[r2SCAN+rVV10] Si(111), with one H on each top Si atom, etch step (*Si)SiHCl2 + H2O(g) → *SiH + SiHCl2(OH)(g) (H2O breaking the last Si-Si back bond), 1.15 nm² cell (remark: not checked against measurements): reactant adsorption energy (negative if bound) = -0.22 eV, energy of reaction for infinitely separated reactants and products = -0.76 eV, energy of the adsorbed products relative to the separated reactants = -0.96 eV, energy required to desorb the volatile reaction product = 0.19 eV
[RPBE//r2SCAN+rVV10] Ge(100)-(2×1), OH + H on every dimer, non-alternating (all OH on the same side of the dimer row), reaction O-H* + ZrCl4 → O-ZrCl3* + HCl (first ligand exchange), 1.28 nm² cell (remark: not checked against measurements): adsorption energy before reaction (negative if bound) = -0.11 eV, E_rxn (separated products vs. separated reactants) = 0.36 eV, reaction energy ΔE, separated reactants → adsorbed products (before desorption) = 0.43 eV, energy needed to release the adsorbed product into the gas phase = -0.07 eV
[rev-vdW-DF2//r2SCAN+rVV10] SiO₂(101) surface (α-cristobalite) bearing 4.9 OH/nm² as single silanols, reaction O-MoOCl3* + H2O → O-MoCl3(OH)2* (addition across a double bond; following O-H* + MoOCl4 → O-MoOCl3* + HCl; the grafted Mo is bonded to one O of the surface), 1.63 nm² cell (remark: not checked against measurements): adsorption energy before reaction (negative if bound) = -0.84 eV, product energy referenced to the separated reactants = 0.15 eV, energy of the product at the best site found, relative to the separated reactants = 0.07 eV
[HSE06-D3(BJ)//r2SCAN+rVV10] amorphous Si₃N₄ slab bearing 4.3 NH₂ and 4.3 NH per square nanometer of surface, etch step (*N)3Si(NH2) + HF(g) → (*N)2SiF(NH2) + *NH (HF breaking the Si-N back bond), at the Si that starts bonded to N at 1.73, N at 1.73, N at 1.79 and N at 1.79 Å, whose 1.79 Å bond breaks, 1.16 nm² cell (remark: not checked against measurements; one patch of a glass that a learned potential made; one site of one small amorphous model; the surface is metastable, as it has a lower form): reactant adsorption energy (negative if bound) = -0.72 eV, product energy relative to the separated reactants at the best site found = -1.98 eV
[r2SCAN+rVV10] clean Ge(3 ML)/Si(001)-(2×1), reaction SiH3CH3(g) → SiH2CH3* + H* (dissociative adsorption) at the two atoms of one dimer (bare Ge and bare Ge), 2.36 nm² cell (remark: not checked against measurements): adsorption energy before reaction (negative if bound) = -0.48 eV, product energy referenced to the separated reactants = -1.61 eV
[r2SCAN+rVV10] GaN (101̄0) surface, otherwise clean, reaction AlCl3(g) + NH2* → NH(AlCl2)* + HCl(g) (exchange with a surface group; the two bonds swap partners) at a surface Ga atom, a neighbouring N bears H, 1.32 nm² cell (remark: not checked against measurements): adsorption energy before reaction (negative if bound) = -3.13 eV, E_rxn (separated products vs. separated reactants) = -1.35 eV
[r2SCAN+rVV10] H/GaN(0001) (adsorbed H outside the reacting site, 1 Mg atom in the nearest like top-layer site not bonded to it), reaction NH3(g) + CH3* → NH2* + CH4(g) (exchange with a surface group; the molecule's H atom bonds to the surface group's C atom, and the rest of the molecule stays on the surface) at a surface Ga atom, H on three top atoms in four, a neighbouring Ga bears H, 1.05 nm² cell (remark: not checked against measurements; other bonds change too; the surface rearranged as it relaxed): adsorption energy before reaction (negative if bound) = -0.69 eV, E_rxn (separated products vs. separated reactants) = -0.59 eV, reaction energy ΔE, separated reactants → adsorbed products (before desorption) = -0.77 eV, energy needed to release the adsorbed product into the gas phase = 0.18 eV
[r2SCAN+rVV10] clean amorphous HfO₂ surface, ligand transfer O* + Hacac → O-H* + acac*, which hands acac to a top Hf atom (originally bonded to 5 O), 1.19 nm² cell (remark: not checked against measurements; one patch of a glass that a learned potential made): adsorption energy before reaction (negative if bound) = -1.93 eV, energy of reaction, separated reactants to product = -3.16 eV
[ωB97M-V//r2SCAN+rVV10] clean amorphous InGaZnO₄ surface, etch step *In + *OH + HCl(g) → *In-Cl + H2O(g) (HCl turning OH into H2O, with its Cl going to In; once the site has reacted with 1 HCl), 1.16 nm² cell (remark: not checked against measurements; one patch of a glass that a learned potential made; the reference surface relaxed to a lower form): adsorption energy before reaction (negative if bound) = -0.58 eV
[r2SCAN+rVV10] otherwise H-covered 4H-SiC(000-1), reaction SiH3CH3(g) → SiH2CH3* + H* (dissociative adsorption) at two neighbouring top atoms (bare C and bare C), 0.98 nm² cell (remark: not checked against measurements): adsorption energy before reaction (negative if bound) = -0.32 eV, product energy referenced to the separated reactants = -4.28 eV
[RPBE//r2SCAN+rVV10] wurtzite ZnO(0001) with a bridging hydroxyl coverage of 5.6 OH/nm², reaction O-ZnEt* + H2O → O-Zn(OH)* + C2H6 (co-reactant's ligand exchange; following O-H* + ZnEt2 → O-ZnEt* + C2H6; the grafted Zn is bonded to one O and one OH of the surface), 1.08 nm² cell (remark: not checked against measurements; the polar slab has an unscreened field): adsorption energy before reaction (negative if bound) = -0.76 eV, E_rxn (separated products vs. separated reactants) = -0.90 eV, reaction energy ΔE, separated reactants → adsorbed products (before desorption) = -0.60 eV, energy needed to release the adsorbed product into the gas phase = -0.30 eV
[rev-vdW-DF2//r2SCAN+rVV10] SnF₄(001) surface, ligand transfer F* + Al(CH3)3 → CH3* + AlF(CH3)2, which hands CH3 to a top Sn atom (originally bonded to 6 F), 1.65 nm² cell (remark: not checked against measurements; its electronic state is in doubt): adsorption energy before reaction (negative if bound) = -0.67 eV